Within PBE0, GdAsO4 (I41/amd) (+3.38% shear strain between [110] and [001]) is found to have a calculated VBM–CBM gap of 6.8 eV.

hexagonal CaCdAsH (P63mc) was studied in evGW0@PBEsol, where its calculated VBM–CBM gap equals 2.0 eV.